Calculated properties

We ran DFT-r2SCAN on HfSc₄N₅ [No. 139] and found that its shear modulus is 178 GPa and its Young's modulus is 423 GPa.